Relaxed structures from a DFT study of As on Ga's site near the interface of Al2O3 on cation-terminated In0.5Ga0.5As(001)

They can include metastable forms and reference structures, such as a clean host or a free molecule. Learned potentials proposed many of the starting structures, and made any amorphous part.

A periodic cell (Al58As49Ga27H2In28O98), relaxed in r2SCAN:
262
Lattice="11.849 0 0 0 11.7451 0 0.4268 0.5867 31.418" pbc="T T T"
In 6.542 5.632 0.02
In 0.478 0.11 0.067
Ga 9.109 3.134 0.102
O 7.903 10.599 0.132
Ga 2.682 3.306 0.235
In 11.446 6.608 0.272
In 6.155 0.062 0.463
Ga 2.929 9.167 0.865
Ga 8.996 9.276 0.853
As 4.412 4.728 1.511
As 7.681 1.802 1.666
As 10.289 4.703 1.66
As 7.567 7.46 1.746
As 1.718 1.658 1.822
As 1.577 7.453 1.827
As 10.581 10.762 1.889
As 4.456 10.617 2.011
In 0.087 3.207 3.118
In 5.955 3.26 3.078
Ga 9.06 0.348 3.227
Ga 3.139 6.066 3.187
Ga 8.92 6.064 3.243
In 6.039 8.952 3.287
In 0.118 9.098 3.322
Ga 3.042 0.338 3.395
As 1.735 4.612 4.634
As 7.684 10.518 4.63
As 4.503 1.782 4.719
As 10.366 1.807 4.707
As 7.563 4.612 4.688
As 4.381 7.569 4.725
As 10.339 7.551 4.681
As 1.73 10.528 4.791
In 6.081 0.226 6.13
In 0.139 6.097 6.118
Ga 9.009 9.052 6.144
In 0.091 0.282 6.179
Ga 3.083 3.194 6.166
Ga 8.971 3.193 6.158
In 6.023 6.118 6.171
Ga 3.077 9.057 6.218
As 1.727 1.725 7.646
As 7.653 1.702 7.627
As 4.439 4.646 7.644
As 10.374 4.623 7.594
As 1.707 7.571 7.627
As 7.637 7.593 7.625
As 4.472 10.53 7.627
As 10.356 10.522 7.631
Ga 9.021 6.085 9.045
Ga 3.101 0.241 9.096
Ga 9.006 0.249 9.112
In 6.067 3.181 9.089
In 11.937 3.157 9.116
Ga 3.075 6.112 9.083
In 11.951 9.035 9.091
In 6.052 9.069 9.11
As 1.7 4.659 10.535
As 10.405 7.471 10.522
As 4.463 7.551 10.545
As 1.69 10.534 10.533
As 4.513 1.697 10.564
As 10.382 1.671 10.625
As 7.665 4.65 10.578
As 7.697 10.481 10.575
Ga 3.081 3.178 11.929
Ga 3.03 9.008 11.924
Ga 9.134 8.974 11.979
In 6.134 11.964 12.043
Ga 9.082 3.231 12.059
In 6.086 6.138 12.063
In 11.986 6.075 12.094
In 11.904 11.85 12.139
As 4.404 10.495 13.323
As 1.707 1.782 13.377
As 4.353 4.712 13.418
As 1.675 7.648 13.516
As 7.715 7.577 13.54
As 10.153 10.495 13.525
As 7.546 1.929 13.571
As 10.401 4.623 13.633
Ga 3.089 0.276 14.707
In 6.034 9.142 14.797
Ga 3.031 6.15 14.909
In 11.786 9.054 14.928
In 5.83 3.338 15.022
In 11.997 3.087 15.087
Ga 9.02 6.097 15.097
As 8.546 1.153 15.719
As 10.917 0.721 15.8
As 1.63 10.709 16.159
As 4.476 1.501 16.315
As 4.497 7.638 16.347
As 7.428 10.809 16.358
As 1.765 4.703 16.465
As 7.54 4.645 16.55
As 10.422 7.49 16.659
Ga 2.889 9.098 17.404
Ga 8.842 9.174 17.529
Ga 3.07 2.937 17.633
Ga 8.548 2.667 17.758
In 6.36 6.563 17.807
In 0.459 0.497 18.088
O 1.545 8.013 18.155
In 5.968 0.372 18.294
H 9.96 3.026 18.284
In 0.502 6.206 18.267
O 7.374 8.276 18.347
O 1.628 2.166 18.603
O 7.737 1.46 18.938
O 4.349 3.353 18.946
O 2.783 10.057 19.097
O 8.767 10.224 19.141
O 3.39 6.052 19.509
O 4.283 0.722 19.627
Al 1.345 8.983 19.594
O 5.697 10.27 19.7
O 0.731 4.673 19.758
Al 4.601 4.869 19.778
O 6.083 5.885 19.789
Al 7.224 9.361 19.759
O 11.497 9.374 19.822
O 11.695 11.797 20.017
Al 1.161 3.006 20.076
Al 10.216 10.694 20.15
Al 4.007 10.802 20.17
O 11.827 7.019 20.477
Al 4.373 2.277 20.587
Al 8.011 1.495 20.746
O 11.475 2.55 20.812
O 6.274 2.225 20.915
Al 3.126 6.844 20.995
O 2.292 8.351 20.955
O 9.585 0.537 21.12
O 2.613 2.975 21.093
Al 0.48 5.563 21.245
O 7.224 8.251 21.181
Al 11.021 8.383 21.339
O 8.582 3.141 21.445
O 4.778 4.065 21.371
Al 6.222 6.756 21.364
O 9.614 9.594 21.431
Al 11.439 0.905 21.668
O 3.203 10.645 21.824
Al 10.306 3.327 21.932
Al 6.712 3.724 21.904
O 7.354 11.944 21.92
O 2.147 5.695 21.991
O 4.575 6.966 21.992
O 4.312 1.236 22.189
O 10.977 4.949 22.224
O 1.272 0.964 22.402
Al 3.087 4.117 22.439
O 6.95 5.472 22.354
O 9.913 7.426 22.465
Al 8.514 8.59 22.496
O 0.355 9.092 22.521
Al 2.17 9.272 22.479
Al 5.998 1.12 22.609
Al 8.992 11.518 22.809
Al 2.888 12.133 22.837
O 10.875 11.479 23.05
O 11.024 2.341 23.233
O 6.548 2.729 23.358
Al 10.299 6.063 23.488
O 1.624 3.779 23.61
O 2.895 8.124 23.644
O 4.183 4.776 23.698
O 8.562 9.993 23.678
Al 1.075 2.092 23.806
Al 3.828 6.586 23.811
O 7.623 7.711 23.823
Al 11.821 10.254 23.824
O 8.845 1.199 23.944
Al 7.294 6.011 24.043
O 1.805 10.358 24.082
O 8.973 5.194 24.232
O 6.181 0.487 24.376
O 2.815 1.312 24.374
O 11.775 6.386 24.437
Al 7.342 1.804 24.606
Al 1.203 5.134 24.736
O 5.304 6.832 24.738
Al 10.329 1.689 24.89
Al 2.417 9.005 25.108
Al 8.189 8.956 25.099
O 12.108 1.473 25.233
Al 5.062 4.663 25.243
O 6.823 4.805 25.247
O 11.035 9.567 25.237
O 2.653 5.96 25.258
O 6.37 9.559 25.392
O 9.488 7.573 25.552
Al 8.558 4.155 25.707
Al 11.421 7.786 25.709
O 10.257 3.369 25.776
Al 6.096 11.241 25.849
Al 3.719 1.473 25.893
Al 5.413 8.175 25.904
O 4.656 3.035 25.964
O 7.846 2.537 26.074
O 1.261 8.328 26.221
O 3.745 8.773 26.225
O 9.764 0.506 26.262
O 1.055 4.315 26.311
O 4.59 11.807 26.541
O 8.608 9.708 26.697
Al 10.3 10.517 26.7
Al 0.761 1.056 26.839
O 4.557 5.366 26.906
Al 2.644 5.112 27.025
O 11.159 6.571 27.049
O 2.415 1.495 27.129
Al 11.436 3.67 27.089
Al 9.394 6.657 27.055
O 6.592 7.481 27.083
O 12.114 11.182 27.059
O 6.967 12.059 27.201
O 8.746 5.045 27.256
Al 8.48 1.282 27.365
Al 2.619 8.102 27.603
Al 4.884 3.666 27.738
O 11.566 2.073 27.867
O 1.939 6.458 27.986
Al 7.646 8.843 28.036
Al 5.623 6.336 28.129
O 3.13 3.814 28.209
O 10.838 9.454 28.207
Al 12.127 6.207 28.447
O 4.187 7.563 28.407
O 6.068 9.717 28.44
Al 5.439 12.101 28.359
O 4.937 2.09 28.463
O 8.823 2.664 28.539
O 6.292 4.616 28.476
O 8.879 7.467 28.467
Al 12.228 10.418 28.616
Al 8.037 4.219 28.723
O 11.766 4.496 28.687
O 1.976 9.53 28.692
Al 3.105 1.955 28.763
O 9.259 12.046 28.81
Al 10.579 1.41 29.227
O 3.733 11.903 29.152
Al 5.21 8.568 29.433
Al 10.008 8.476 29.46
O 8.451 9.503 29.521
O 6.205 7.117 29.746
O 11.449 7.185 29.677
O 11.768 11.772 29.719
Al 3.04 10.476 29.769
Al 8.1 11.163 29.792
O 6.543 12.03 29.834
O 1.736 2.13 29.915
Al 0.654 3.536 30.021
O 8.345 4.747 30.437
O 10.908 2.675 30.568
O 4.195 9.38 30.587
H 4.144 3.249 30.675
O 1.51 4.649 31.066
O 10.476 8.813 31.177
O 2.153 10.775 31.256

A periodic cell (Al58As49Ga27H2In28O98, charge +2), relaxed in r2SCAN:
262
Lattice="11.849 0 0 0 11.7451 0 0.4268 0.5867 31.418" pbc="T T T"
In 6.541 5.634 0.011
In 0.476 0.117 0.051
Ga 9.109 3.14 0.099
O 7.9 10.605 0.132
Ga 2.668 3.316 0.232
In 11.447 6.613 0.268
In 6.153 0.067 0.456
Ga 8.995 9.285 0.849
Ga 2.928 9.173 0.858
As 4.403 4.743 1.518
As 7.672 1.813 1.666
As 10.28 4.717 1.662
As 7.558 7.47 1.744
As 1.705 1.667 1.825
As 1.569 7.468 1.833
As 10.573 10.786 1.89
As 4.447 10.631 2.008
In 0.079 3.225 3.106
In 5.949 3.273 3.068
Ga 9.048 0.372 3.224
Ga 3.133 6.086 3.185
Ga 8.909 6.077 3.236
In 6.026 8.964 3.273
In 0.109 9.12 3.31
Ga 3.035 0.352 3.388
As 1.721 4.634 4.637
As 7.665 10.535 4.629
As 4.493 1.802 4.719
As 10.346 1.848 4.717
As 7.552 4.629 4.694
As 4.366 7.596 4.737
As 10.325 7.575 4.676
As 1.718 10.548 4.794
In 6.066 0.244 6.118
In 11.925 0.316 6.149
Ga 3.075 3.219 6.149
In 0.129 6.131 6.101
Ga 8.989 9.071 6.124
Ga 8.957 3.235 6.175
In 6.01 6.137 6.158
Ga 3.058 9.083 6.22
As 7.629 1.724 7.637
As 1.712 1.753 7.634
As 4.419 4.677 7.645
As 10.359 4.697 7.624
As 1.686 7.595 7.645
As 7.619 7.617 7.628
As 10.342 10.549 7.607
As 4.45 10.56 7.644
Ga 3.072 0.279 9.084
Ga 8.997 0.259 9.073
In 6.034 3.205 9.077
In 11.957 3.224 9.08
Ga 3.06 6.137 9.085
Ga 9.001 6.159 9.078
In 6.012 9.063 9.096
In 11.921 9.077 9.068
As 1.675 10.543 10.543
As 10.371 1.724 10.56
As 4.437 1.76 10.573
As 1.688 4.708 10.571
As 7.64 4.675 10.566
As 4.43 7.57 10.58
As 10.364 7.606 10.595
As 7.632 10.534 10.555
In 6.037 0.254 11.989
In 12.003 0.317 12.031
Ga 9.07 3.246 11.993
Ga 3.068 3.251 11.99
Ga 3.01 9.035 11.96
Ga 8.922 9.025 12.005
In 6.062 6.135 12.058
In 11.961 6.147 12.081
As 4.403 10.492 13.36
As 1.71 1.835 13.49
As 7.628 1.814 13.482
As 4.449 4.656 13.505
As 10.368 10.486 13.468
As 10.382 4.653 13.565
As 7.674 7.565 13.579
As 1.67 7.658 13.561
Ga 3.112 0.276 14.74
As 9.019 0.283 14.878
Ga 3.074 6.136 14.936
In 6.011 9.118 14.858
In 5.972 3.216 15.088
In 11.961 3.213 15.078
Ga 9.046 6.078 15.083
In 11.818 8.963 15.129
As 1.64 10.704 16.183
As 7.496 10.789 16.295
As 4.503 1.463 16.367
As 4.519 7.59 16.396
As 10.405 1.522 16.506
As 1.783 4.708 16.485
As 7.669 4.567 16.564
As 10.396 7.421 16.73
Ga 2.918 9.078 17.431
Ga 8.824 9.133 17.532
Ga 3.071 2.929 17.652
In 6.431 6.486 17.82
Ga 8.86 2.806 17.983
In 0.612 0.364 18.132
O 1.537 8.029 18.139
In 0.592 6.18 18.344
O 7.348 8.265 18.341
In 6.027 0.524 18.392
O 1.597 2.155 18.583
O 7.857 1.51 18.927
O 4.348 3.361 18.937
H 9.824 3.584 18.915
O 2.773 10.08 19.086
O 8.756 10.226 19.107
O 3.348 6.039 19.511
O 4.251 0.756 19.617
Al 1.341 8.973 19.604
O 5.729 10.352 19.632
O 0.73 4.645 19.79
Al 4.578 4.869 19.792
O 6.064 5.875 19.788
Al 7.221 9.369 19.754
O 11.495 9.374 19.8
O 11.682 11.803 19.993
Al 1.148 2.974 20.094
Al 10.202 10.693 20.143
Al 4.012 10.832 20.158
O 11.859 7.012 20.465
Al 4.366 2.284 20.619
Al 8.031 1.5 20.769
O 11.463 2.536 20.824
O 6.28 2.218 20.871
O 2.311 8.353 20.94
Al 3.116 6.833 21.011
O 9.589 0.517 21.119
O 2.61 2.962 21.092
O 7.2 8.258 21.166
Al 0.473 5.551 21.275
Al 11.019 8.375 21.33
O 4.768 4.047 21.372
Al 6.219 6.75 21.371
O 9.6 9.565 21.391
O 8.578 3.129 21.48
Al 11.431 0.903 21.694
O 3.213 10.641 21.803
Al 6.715 3.709 21.907
O 7.353 11.937 21.91
Al 10.303 3.326 21.956
O 2.14 5.686 22.001
O 4.572 6.947 21.984
O 4.318 1.212 22.187
O 10.966 4.948 22.238
O 6.942 5.459 22.348
O 1.274 0.952 22.399
O 9.919 7.418 22.449
Al 3.073 4.106 22.457
Al 8.511 8.578 22.484
O 0.363 9.09 22.497
Al 2.181 9.267 22.472
Al 5.996 1.085 22.633
Al 8.99 11.513 22.822
Al 2.886 12.112 22.848
O 10.872 11.456 23.037
O 11.024 2.315 23.232
O 6.535 2.7 23.346
Al 10.282 6.073 23.509
O 1.614 3.77 23.61
O 2.901 8.115 23.632
O 4.181 4.761 23.702
O 8.567 9.978 23.661
Al 1.081 2.077 23.817
Al 3.826 6.573 23.83
O 7.625 7.7 23.803
Al 11.828 10.242 23.818
O 8.843 1.195 23.944
Al 7.268 6.007 24.048
O 1.82 10.356 24.058
O 8.957 5.188 24.229
O 6.189 0.467 24.381
O 2.816 1.307 24.373
O 11.777 6.386 24.432
Al 7.338 1.797 24.615
Al 1.198 5.131 24.741
O 5.322 6.826 24.722
Al 10.326 1.686 24.904
Al 8.193 8.945 25.09
Al 2.428 9.001 25.101
O 12.106 1.46 25.236
Al 5.059 4.63 25.247
O 6.815 4.78 25.239
O 11.04 9.561 25.229
O 2.653 5.959 25.252
O 6.378 9.547 25.383
O 9.492 7.559 25.531
Al 8.555 4.151 25.706
Al 11.429 7.785 25.709
O 10.259 3.368 25.769
Al 3.713 1.458 25.902
Al 5.421 8.166 25.899
Al 6.096 11.223 25.86
O 4.656 3.013 25.969
O 7.849 2.531 26.077
O 1.269 8.329 26.211
O 3.753 8.763 26.214
O 9.76 0.501 26.262
O 1.056 4.312 26.312
O 4.586 11.792 26.542
O 8.612 9.697 26.689
Al 10.301 10.511 26.701
Al 0.754 1.053 26.848
O 4.556 5.354 26.898
Al 2.644 5.108 27.031
O 11.16 6.575 27.046
Al 9.394 6.655 27.048
O 2.41 1.49 27.133
Al 11.434 3.672 27.09
O 6.597 7.47 27.076
O 12.109 11.178 27.059
O 6.962 12.054 27.204
O 8.747 5.041 27.252
Al 8.476 1.273 27.368
Al 2.621 8.101 27.599
Al 4.884 3.659 27.744
O 11.563 2.076 27.869
O 1.937 6.458 27.982
Al 7.648 8.835 28.033
Al 5.624 6.329 28.124
O 3.129 3.81 28.214
O 10.835 9.451 28.208
Al 12.125 6.211 28.447
O 4.189 7.558 28.4
O 6.068 9.711 28.431
Al 5.432 12.095 28.362
O 4.934 2.085 28.471
O 8.839 2.66 28.543
O 6.295 4.61 28.474
O 8.881 7.464 28.461
Al 12.223 10.419 28.619
Al 8.041 4.215 28.721
O 11.763 4.5 28.686
O 1.972 9.526 28.688
Al 3.101 1.952 28.766
O 9.251 12.04 28.808
Al 10.557 1.425 29.224
O 3.727 11.901 29.154
Al 5.208 8.565 29.428
Al 10.005 8.474 29.46
O 8.446 9.495 29.525
O 6.204 7.115 29.742
O 11.446 7.185 29.68
O 11.758 11.78 29.717
Al 3.034 10.471 29.765
Al 8.094 11.155 29.79
O 6.537 12.022 29.836
O 1.738 2.139 29.925
Al 0.648 3.542 30.021
O 8.342 4.748 30.438
O 10.903 2.683 30.574
O 4.191 9.377 30.585
H 4.149 3.27 30.688
O 1.496 4.658 31.073
O 10.474 8.817 31.182
O 2.147 10.775 31.254

A periodic cell (Al58As49Ga27H2In28O98, charge +2), relaxed in r2SCAN:
262
Lattice="11.849 0 0 0 11.7451 0 0.4268 0.5867 31.418" pbc="T T T"
In 6.523 5.633 0.014
In 0.458 0.118 0.053
Ga 9.09 3.141 0.104
O 7.882 10.604 0.136
Ga 2.656 3.317 0.241
In 11.433 6.592 0.272
In 6.127 0.056 0.461
Ga 2.896 9.164 0.847
Ga 8.971 9.274 0.849
As 4.382 4.738 1.508
As 7.644 1.806 1.654
As 10.252 4.708 1.665
As 7.528 7.464 1.741
As 1.677 1.664 1.82
As 1.545 7.458 1.824
As 10.547 10.778 1.88
As 4.413 10.618 2
In 11.886 3.203 3.111
In 5.914 3.255 3.061
Ga 9.012 0.354 3.211
Ga 3.101 6.071 3.176
Ga 8.873 6.065 3.234
In 5.984 8.946 3.271
In 0.071 9.102 3.299
Ga 2.996 0.334 3.382
As 1.688 4.615 4.619
As 7.628 10.518 4.612
As 4.454 1.783 4.705
As 10.297 1.821 4.708
As 7.512 4.61 4.681
As 4.325 7.574 4.729
As 10.289 7.558 4.665
As 1.674 10.528 4.781
In 6.021 0.218 6.103
In 11.869 0.281 6.139
Ga 3.027 3.193 6.136
In 0.09 6.103 6.083
In 5.962 6.105 6.148
Ga 8.943 9.048 6.112
Ga 8.906 3.206 6.163
Ga 3.006 9.056 6.208
As 1.652 1.726 7.606
As 7.57 1.699 7.626
As 4.367 4.646 7.632
As 10.325 4.658 7.589
As 1.632 7.567 7.633
As 7.576 7.585 7.603
As 4.394 10.536 7.617
As 10.289 10.516 7.603
Ga 8.97 6.117 9.034
Ga 3 0.245 9.053
Ga 8.935 0.23 9.062
In 5.963 3.165 9.078
In 11.895 3.179 9.068
Ga 3.001 6.099 9.07
In 5.95 9.026 9.057
In 11.858 9.031 9.068
As 10.315 1.686 10.548
As 7.619 4.634 10.512
As 4.371 7.535 10.548
As 1.618 10.505 10.522
As 7.552 10.494 10.516
As 4.334 1.719 10.551
As 1.626 4.662 10.559
As 10.303 7.538 10.58
Ga 2.941 8.982 11.938
In 5.926 11.943 11.939
In 11.91 0.232 12.022
Ga 2.966 3.189 11.998
Ga 8.979 3.184 11.982
In 6.047 6.105 11.972
Ga 8.849 8.976 11.953
In 11.901 6.08 12.083
As 4.304 10.453 13.347
As 7.549 1.695 13.398
As 4.465 4.607 13.412
As 10.231 10.426 13.4
As 1.574 1.779 13.52
As 7.572 7.548 13.545
As 10.292 4.607 13.577
As 1.61 7.615 13.554
Ga 2.961 11.922 14.75
As 9.076 0.351 14.827
Ga 3.174 6.157 14.825
In 5.973 9.161 14.85
In 5.928 3.094 14.983
In 11.803 3.147 15.143
Ga 9.027 6.154 15.053
In 11.637 8.88 15.063
As 2.062 4.439 16.203
As 1.42 10.649 16.18
As 7.541 10.78 16.224
As 4.528 1.285 16.298
As 4.443 7.659 16.402
As 7.559 4.57 16.501
As 10.366 7.355 16.762
As 10.871 2.021 17.351
Ga 2.783 9.13 17.48
Ga 8.832 9.121 17.485
Ga 3.235 2.747 17.645
Ga 8.607 2.688 17.724
In 6.376 6.536 17.773
H 11.256 3.252 18.157
In 1.674 5.81 18.237
O 1.533 7.884 18.214
In 6.061 0.354 18.287
O 7.361 8.252 18.336
In 1.152 11.796 18.515
O 1.811 2.059 18.701
O 7.8 1.514 18.895
O 4.411 3.389 18.941
O 2.833 10.314 18.967
O 8.749 10.224 19.112
O 3.396 6.048 19.537
O 4.373 0.78 19.625
O 5.74 10.304 19.634
Al 7.245 9.356 19.735
O 0.848 4.67 19.8
Al 4.671 4.867 19.812
O 6.091 5.929 19.776
Al 0.927 8.401 19.752
O 11.285 9.278 19.794
Al 1.245 2.964 20.123
Al 10.183 10.725 20.147
Al 4.062 10.859 20.15
O 11.794 11.673 20.165
Al 4.454 2.296 20.629
Al 8.055 1.518 20.745
O 11.931 7.123 20.692
O 11.529 2.551 20.802
O 2.346 8.411 20.847
O 6.338 2.26 20.901
O 9.63 0.577 21.071
O 2.692 2.985 21.13
Al 3.175 6.903 21.06
O 7.231 8.286 21.178
Al 0.523 5.568 21.286
O 8.634 3.168 21.418
O 4.833 4.085 21.389
Al 6.273 6.773 21.368
Al 10.911 8.469 21.466
O 9.55 9.722 21.516
Al 11.476 0.909 21.71
O 3.246 10.68 21.786
Al 10.351 3.337 21.927
Al 6.784 3.735 21.923
O 7.393 11.951 21.891
O 2.203 5.718 21.991
O 4.633 6.99 21.978
O 4.374 1.232 22.197
O 10.974 4.984 22.195
O 1.318 0.994 22.411
O 6.993 5.489 22.351
Al 2.183 9.328 22.409
Al 3.121 4.132 22.477
O 9.846 7.471 22.486
Al 8.441 8.65 22.546
O 0.362 9.18 22.487
Al 6.052 1.108 22.635
Al 9.021 11.498 22.801
Al 2.931 12.147 22.855
O 10.888 11.514 23.076
O 11.063 2.353 23.218
O 6.597 2.728 23.357
Al 10.283 6.091 23.488
O 1.629 3.818 23.6
O 2.888 8.137 23.568
O 4.207 4.795 23.717
O 8.532 10.026 23.732
Al 1.117 2.115 23.824
O 7.59 7.738 23.843
Al 11.862 10.312 23.848
O 8.874 1.216 23.913
Al 3.82 6.6 23.864
O 1.854 10.398 24.041
Al 7.284 6.035 24.063
O 8.971 5.215 24.227
O 6.223 0.485 24.378
O 2.848 1.358 24.373
O 11.774 6.416 24.406
Al 7.383 1.802 24.618
Al 1.196 5.166 24.743
O 5.312 6.854 24.746
Al 10.349 1.695 24.883
Al 2.433 9.016 25.059
Al 8.177 8.972 25.139
O 12.129 1.476 25.228
O 2.647 6.002 25.244
O 11.045 9.592 25.223
Al 5.084 4.655 25.262
O 6.835 4.812 25.251
O 6.371 9.574 25.415
O 9.488 7.592 25.546
O 10.28 3.387 25.749
Al 8.578 4.168 25.705
Al 11.423 7.817 25.703
Al 3.727 1.49 25.914
Al 5.42 8.191 25.926
Al 6.103 11.253 25.862
O 4.674 3.039 25.974
O 7.871 2.551 26.076
O 9.765 0.521 26.249
O 1.271 8.352 26.174
O 3.746 8.791 26.181
O 1.067 4.336 26.305
O 4.592 11.819 26.539
O 8.616 9.723 26.72
Al 10.301 10.536 26.708
Al 0.761 1.074 26.85
O 4.556 5.376 26.898
Al 2.65 5.131 27.037
O 11.171 6.596 27.034
O 2.415 1.515 27.135
Al 11.441 3.692 27.085
Al 9.403 6.674 27.056
O 6.619 7.484 27.076
O 12.109 11.199 27.054
O 6.965 12.083 27.204
O 8.771 5.054 27.252
Al 8.486 1.29 27.367
Al 2.621 8.132 27.573
Al 4.887 3.679 27.75
O 11.56 2.095 27.859
O 1.941 6.49 27.969
Al 5.636 6.347 28.119
Al 7.656 8.848 28.055
O 3.133 3.835 28.215
O 10.844 9.462 28.206
Al 12.133 6.231 28.441
O 4.201 7.591 28.356
O 6.079 9.72 28.442
Al 5.436 12.121 28.367
O 4.933 2.106 28.474
O 8.85 2.674 28.54
O 6.305 4.626 28.458
O 8.889 7.474 28.473
Al 12.226 10.437 28.616
Al 8.05 4.228 28.72
O 11.772 4.519 28.678
O 1.978 9.55 28.662
Al 3.1 1.973 28.777
O 9.253 12.051 28.802
Al 10.554 1.445 29.219
O 3.73 11.918 29.154
Al 5.203 8.577 29.425
Al 10.016 8.486 29.467
O 8.46 9.511 29.534
O 6.188 7.119 29.74
O 11.456 7.201 29.675
O 11.754 11.797 29.707
Al 3.033 10.486 29.756
Al 8.095 11.171 29.793
O 6.539 12.039 29.831
O 1.723 2.152 29.915
Al 0.639 3.556 30.023
O 8.333 4.754 30.435
O 10.894 2.698 30.567
O 4.175 9.379 30.575
H 4.119 3.248 30.688
O 1.488 4.67 31.072
O 10.463 8.804 31.193
O 2.126 10.775 31.234
